Computed values

chromium nickel boride Cr₃NiB₃ (space group Cmcm) by DFT (r2SCAN) => mean Bader charge (Cr) 0.90 e, mean Bader charge (Ni) -0.39 e, mean Bader charge (B) -0.77 e
Ba₈PdAg₂Au intermetallic (space group P2/m) by DFT (r2SCAN) => mean Bader charge (Ba) 0.89 e, mean Bader charge (Pd) -1.89 e, mean Bader charge (Ag) -1.68 e, mean Bader charge (Au) -1.85 e
KLi2AsBr6 (space group R-3) by r2SCAN+rVV10 => mean Bader charge (K) 0.86 e, mean Bader charge (Li) 0.91 e, mean Bader charge (As) 1.08 e, mean Bader charge (Br) -0.63 e
Y₂Ni₁₅Zn₂ intermetallic (space group R3̄m) by DFT (r2SCAN) => mean Bader charge (Y) 1.76 e, mean Bader charge (Ni) -0.27 e, mean Bader charge (Zn) 0.26 e
ScCu₂Zn₅ intermetallic (space group Immm) by DFT (r2SCAN) => mean Bader charge (Sc) 1.52 e, mean Bader charge (Cu) -0.58 e, mean Bader charge (Zn) -0.07 e
Hg(PF₆)Br (space group P1) by r2SCAN+rVV10 => mean Bader charge (Hg) 1.02 e, mean Bader charge (P) 3.99 e, mean Bader charge (Br) -0.14 e, mean Bader charge (F) -0.81 e
calcium niobium oxide Ca₃NbO₆ (space group R3̄) by DFT (r2SCAN) => mean Bader charge (Ca) 1.59 e, mean Bader charge (Nb) 2.87 e, mean Bader charge (O) -1.27 e
ruthenium silver arsenide RuAgAs (space group P4/nmm) by DFT (r2SCAN) => mean Bader charge (Ru) -0.08 e, mean Bader charge (Ag) 0.21 e, mean Bader charge (As) -0.14 e
CaPd₂Bi₂ intermetallic (space group P2₁/m) by DFT (r2SCAN) => mean Bader charge (Ca) 1.44 e, mean Bader charge (Pd) -0.72 e, mean Bader charge (Bi) 0.00 e
strontium indium phosphide Sr₃In₂P₄ (space group Pnnm) by r2SCAN+rVV10 => mean Bader charge (Sr) 1.44 e, mean Bader charge (In) 0.80 e, mean Bader charge (P) -1.48 e
La₂OS₂ (space group Pnma) by DFT (r2SCAN) => mean Bader charge (La) 2.01 e, mean Bader charge (O) -1.35 e, mean Bader charge (S) -1.34 e
Ag2Zn2Ga5 (space group P-1) by DFT (r2SCAN) => mean Bader charge (Ag) -0.37 e, mean Bader charge (Zn) 0.17 e, mean Bader charge (Ga) 0.08 e
V₈Mo₃ intermetallic (space group C2/m) by DFT (r2SCAN) => mean Bader charge (V) 0.35 e, mean Bader charge (Mo) -0.95 e
Ba₂Ir₂In₃ intermetallic (space group C2/m) by DFT (r2SCAN) => mean Bader charge (Ba) 1.18 e, mean Bader charge (Ir) -1.36 e, mean Bader charge (In) 0.12 e
potassium strontium tin chloride KSrSnCl₅ (space group C2/c) by r2SCAN+rVV10 => mean Bader charge (K) 0.88 e, mean Bader charge (Sr) 1.63 e, mean Bader charge (Sn) 1.29 e, mean Bader charge (Cl) -0.76 e
Cu6AgSn (space group P-6m2) by DFT (r2SCAN) => mean Bader charge (Cu) -0.01 e, mean Bader charge (Ag) -0.17 e, mean Bader charge (Sn) 0.24 e